Simulation summary

Compound, Space group, System, Theory, Remark, Result
Pb/1H-MoSe2 free-standing monolayer with a four-Se vacancy cluster made of two adjacent empty columns (one Pb atom), -, "initial adsorption site, periodic layer of 77 atoms per supercell", r²SCAN+rVV10, -, highest filled level relative to the vacuum (on the atom's side) -5.28 eV; lowest empty level relative to the vacuum (on the atom's side) -4.56 eV
"monoclinic HfO2(010) slab contacted on both sides by TiN(001), with a surplus of 3.7 O atoms nm⁻²", -, O atom (bonded to 1 Si at 1.69 Å and 3 Hf at 2.28 to 2.50 Å; bonded to the added Si; 4.2 Å into the monoclinic HfO2(010) from the electrode's outer plane) at Si on Hf's site (3.6 Å into the monoclinic HfO2(010) from the electrode's outer plane) in a stack, PBEsol ΔSCF on r²SCAN geometries, atoms' shifts narrowly missed their lab check; one small model of the interface; includes a wider rearrangement of the stack; the oxide's binding energies are probably too high, "core-level O 1s binding energy (from the Fermi level, calibrated to one measured line) 531.75 eV"
free-standing (-111) slab of monoclinic (P21/c) Hf0.5Zr0.5O2 with 6 cation layers, -, "Hf/Zr alternating plane by plane, clean surfaces, 2 substitutional Nd at Hf sites with 1 O vacancy in a 44 Å² lateral cell, dopants in the surface cation layer", r²SCAN+rVV10, this method missed its lab check, segregation energy from the film's middle (negative if favorable) -1.334 eV per Nd
borosilicate glass with a 4:15 molar ratio of boron to silicon (model composition Si30B8O72), -, "one N2 molecule, at one cell's bottleneck, in a ring of 9 Si, 1 B and 10 O atoms, centred 1.98 Å from the nearest atom of the undisturbed glass, closest contact N to B 2.50 Å", r²SCAN on r²SCAN+rVV10 geometries, not checked against measurements; the glass is a bond-switching model, "barrier to permeation (highest point of the easiest path through the glass, relative to the free gas) 0.94 eV; barrier to diffusion (highest point of the easiest path through the glass, relative to the lowest site) 1.04 eV"
a single Co adatom on Pt(111) under 3% of biaxial compression, -, -, RPBE, not checked against measurements, hopping diffusion barrier in the easiest direction 0.163 eV
wurtzite gallium mononitride, -, "Be-for-Ga substitution complexed with a Ga vacancy defect, spin-3/2 center with charge -1 and roughly C1 symmetry", DD-PBE0 on HSE06 geometries, -, net spin on all the Be atoms 0.00 electrons; net spin on all the Ga atoms -0.03 electrons; net spin on all the N atoms 3.03 electrons
"transition state 2 of the SiF3-N(SiH3)2 + OH⁻ reaction in water (Si-N cleavage, silicon nitride cluster model)", -, "2 further explicit waters, etchant at 1 mol/L, associative path; at this point: Si-N breaks and 2 H transfers", B3LYP-D4/C-PCM, -, Si-N distance (bond to the leaving group) 1.985 Å; magnitude of the imaginary frequency 436 cm-1
Al8 As7 Sb1, "F-43m, no. 216", "Co interstitial, atomically ordered alloy", DD-RSH-CAM, this charge state isn't settled, "distance from the Co atom to its nearest neighbour, Al (charge +1) 2.57 Å"
bare Mo(110), -, "band of the symmetric N-C stretch of CH3 bonded to N (one mode per cell) at the reacting site before the step NMe2* → MeN=CH2* + H* (earlier: NMe2 is adsorbed alone), 1.1 nm² cell", rev-vdW-DF2, not checked against measurements, "infrared intensity (per cell, field normal to the surface) 7.8 km/mol"
layer of atomic F on the Si-terminated hexagonal MoSi2(10-11) surface, -, 5.6 fluorine atoms per square nanometer, BEEF-vdW on rescaled rev-vdW-DF2 geometries, the same calculation in rev-vdW-DF2 missed its lab check on pure metals, "mean adsorption energy per F atom (F taken from gaseous HF minus ½ H2, negative if exothermic) -1.24 eV"
TiSi2 (titanium disilicide), "Cmcm, no. 63", "vacancy-assisted Pt migration, replacing titanium, paired with a titanium vacancy, with a < c < b", RPBE on r²SCAN geometries, not checked against measurements; activation energies built on it missed their lab check, migration barrier (along [001]) 3.68 eV; upper bound on the migration barrier (in all three dimensions) 5.50 eV; top of the highest hop in which the guest moves (above the lowest guest-vacancy pair) 3.68 eV
corundum (aluminium oxide), -, "Ga-for-Al substitution complexed with the Cu interstitial, charge +3, spin 1, about C1 symmetry, nucleus: Al with 6 O at 1.80 to 1.99 Å and 1 Cu at 2.28 Å, 2.28 Å from the atom with the most spin", DD-PBE0 on HSE06 geometries, the isotropic part lacks core polarization, isotropic ²⁷Al hyperfine coupling a -6.27 MHz; axial ²⁷Al hyperfine coupling b (A∥ = a + 2b) 0.63 MHz
the aqueous cleavage of the Si-Si bond of SiH3-SiH3 (a cluster model of silicon) by F⁻, -, "1 further explicit water, etchant at 1 mol/L, associative path", ωB97M-V/SMD//B3LYP-D4, "this method missed its lab check; no saddle was found, so a constrained structure stands in for it; with so few waters the separated reactants lie too high, so the etchant seems too reactive", electronic energy of the second transition state relative to the separated reactants (Si-Si breaks) 10.0 kJ/mol; electronic energy of the third transition state relative to the separated reactants (Si-O forms) 14.1 kJ/mol
4H-carborundum, "P63mc, no. 186", "Sc-for-Si substitution complexed with a Ti-for-Si substitution, 4H polytype, charge 0, spin 1/2, on the quasi-cubic site of Si and the quasi-cubic site of Si, about C1 symmetry, nucleus: C with 3 Si at 1.86 to 1.88 Å and 1 Sc at 2.17 Å, with the most spin", r²SCAN on HSE06 geometries, -, net spin on the atom (in its Voronoi cell) 0.524 electrons
In2O3 (amorphous), -, "O atom (bonded to 4 In; 4.00 Å from the defect) at interstitial H (charge -1; as H on metal; nearest metals In at 1.8 Å, In at 2.0 Å, In at 3.1 Å, In at 3.2 Å and In at 3.2 Å)", LAK on r²SCAN geometries, such values missed their lab check; a learned potential made the glass; usually not the lowest form at this charge, quadrupole coupling C_Q of ¹⁷O 2.79 MHz
RhAl (rhodium aluminide), "Pm-3m, no. 221", "vacancy-assisted Ru migration, starting from Ru_Al + V_Al, lowest-energy pair with Ru moved to the Rh site", PBEsol on r²SCAN geometries, the same calculation in r2SCAN missed its lab check; an upper bound, activation energy of diffusion at a fixed vacancy concentration 2.05 eV
a bilayer of BiTeI (I-Bi-Te from the bottom) on BiTeI (Te-Bi-I from the bottom) sliding from AbC AbC to AbC BcA stacking, -, "sites lettered from the bottom, anions in capitals", optB86b-vdW, not checked against measurements; sensitive to the choice of valence shells, interlayer binding energy (in AbC AbC stacking) 16.45 meV/Å²; sliding barrier (out of AbC AbC stacking) 19.49 meV per unit cell; sliding barrier per area (out of AbC AbC stacking) 1.194 meV/Å²; sliding barrier (out of AbC BcA stacking) 16.19 meV per unit cell; peak interlayer shear stress (out of AbC AbC stacking) 236 MPa
HO2⁻-driven aqueous oxidation of Si-H in the SiH(NH2)2-H model cluster of hydrogen-rich nitride or polysilazane, -, "with 3 extra water molecules treated explicitly, 1 mol L⁻¹ etchant, oxidation via a multistep mechanism", ωB97M-V/C-PCM//B3LYP-D4, "this method missed its lab check; probably overstates the barrier, as another protonated group would leave first; probably too high, as this functional overestimates saddles with a long O-O bond", "Gibbs energy barrier at 25 °C (largest rise from the reactants or any minimum reached first) 72.2 kJ/mol; log10 of the Eyring rate per bond in s⁻¹ (25 °C, 1 mol/L of etchant) 0.1"
clean AlN (10-10) facet, -, "neutral B atom on Al's site, slab model with a 1.23 nm² lateral cell", r²SCAN+rVV10, -, mean length of the B atom's bonds to the host (in the top atomic layer) 1.52 Å; mean length of the B atom's bonds to the host (in the second atomic layer) 1.64 Å; mean length of the B atom's bonds to the host (in the third atomic layer) 1.67 Å; mean length of the B atom's bonds to the host (in the fourth atomic layer) 1.67 Å; mean length of the B atom's bonds to the host (in the sixth atomic layer) 1.67 Å
the reaction IrCp(CO)2* + H* → Ir(CO)2* + CpH* on Ir(100), -, -, harmonic transition-state theory on RPBE//rev-vdW-DF2, "an adsorbate's ring lies on the surface, and has nearly left its metal; the path may rise further; only an estimate, as no saddle converged", "log10 of the forward rate constant in s⁻¹ (200 °C, per site at unit coverages) 0.5; log10 of the forward rate constant in s⁻¹ (300 °C, per site at unit coverages) 2.6; log10 of the forward rate constant in s⁻¹ (400 °C, per site at unit coverages) 4.1"
gas-phase reaction WO2(CH3O)Cl + CH3OH → WO2(CH3O)2 + HCl, -, -, transition-state theory with Eckart tunneling on PBE0-D3(BJ)//ωB97X-D3(BJ), the same calculation in ωB97M-V missed its lab check on rates, "log10 of the rate constant in cm³ molecule⁻¹ s⁻¹ (100 °C, high-pressure limit) -17.6; log10 of the rate constant in cm³ molecule⁻¹ s⁻¹ (200 °C, high-pressure limit) -17.0; log10 of the rate constant in cm³ molecule⁻¹ s⁻¹ (300 °C, high-pressure limit) -16.6; log10 of the rate constant in cm³ molecule⁻¹ s⁻¹ (400 °C, high-pressure limit) -16.3"
H–Si(100)(2×1) with one Si–H bond per dimer atom, -, "band of the antisymmetric N-C stretch of CH2 bonded to C and N (mixed with the rock of CH3 bonded to C; rock of CH2 bonded to C and N; 6 modes per cell) at the reacting site after the step Si-H* + Hf(NEt2)4 → Si-Hf(NEt2)3* + HNEt2, computational cell 1.2 nm² in area", rev-vdW-DF2, the product may have lower forms, harmonic wavenumber (intensity-weighted mean) 1152 cm-1
β-Si3N4(0001) with 6.0 NH2 and 6.0 NH per nm², -, "band of the bend of NH bonded to two Si (the 3rd highest in wavenumber of 3 such; one mode per cell) at the reacting site after the step N-H* + HfBr4 → N-HfBr3* + HBr, 1.5 nm² cell", r²SCAN+rVV10, such values missed their lab check in r2SCAN+rVV10; the product may have lower forms, harmonic wavenumber 792 cm-1
Nb2N (niobium subnitride), "P-31m, no. 162", "vacancy-assisted Bi migration, Nb-site substitutional–vacancy pair, vacancy also on the Nb site", optB86b-vdW on r²SCAN geometries, not checked against measurements; activation energies built on it missed their lab check, migration barrier (within the (001) plane) 4.17 eV; upper bound on the migration barrier (in all three dimensions) 4.55 eV; top of the highest hop in which the guest moves (above the lowest guest-vacancy pair) 4.17 eV